Simulation summary

Compound & Space group & Theory & Shear modulus [GPa] & Young's modulus [GPa] \\
\hline
SrCuO2(O2) & P-1 & r2SCAN+U & 25 & 67 \\
Ba2Co(SO3)3 & P-1 & r2SCAN+U & 17 & 45 \\
Ge3Mg2O8 & No. 12 & DFT (r2SCAN) & 65 & 171.2 \\
NaRa3Ti5Ta3O21 & Cmc21 & DFT (r2SCAN) & 82 & 210 \\
S4Sc2Y & No. 65 & DFT (r2SCAN) & 52 & 125 \\
tetragonal yttrium disilicide & - & DFT (r2SCAN) & 20 & 56 \\
defect chalcopyrite cadmium gallium telluride & No. 82 & DFT (r2SCAN) & 18 & 44 \\
scandium monotelluride & No. 194 & r2SCAN+rVV10 & 35 & 91 \\
InScZr2 & No. 139 & DFT-PBEsol & 44 & 114 \\
B4DyW & No. 55 & DFT (r2SCAN) & 208 & 481 \\
Mn3Ru13 & Amm2 & DFT (r2SCAN) & 153 & 382 \\
O5TiY2 & No. 62 & DFT (r2SCAN) & 79 & 201 \\
Mn4Si4ThY3 & No. 99 & DFT (r2SCAN) & 64 & 154 \\
Lu3Mn3Ga2Si & P-62m & DFT (r2SCAN) & 61 & 147 \\
INaO8Te2 & No. 15 & DFT (r2SCAN) & 29.7 & 75.4 \\
Hf3ZrC4 & Pm-3m & DFT (r2SCAN) & 189 & 449 \\
N4Ti4V & No. 87 & DFT (r2SCAN) & 155 & 378 \\
Ge3Te4 & No. 166 & DFT (r2SCAN) & 4 & 12 \\
Ba(IO3)2 & C2/c & DFT (r2SCAN) & 17 & 41 \\
CoIn3 & No. 136 & DFT (r2SCAN) & 48 & 121 \\
Ba4In6O13 & No. 45 & DFT (r2SCAN) & 50 & 132 \\
Rh5W & No. 189 & DFT (r2SCAN) & 130 & 340 \\
AcHgIn & C2/m & DFT (r2SCAN) & 28 & 71 \\
Sr5Si7 & P-62m & r2SCAN+rVV10 & 32 & 80 \\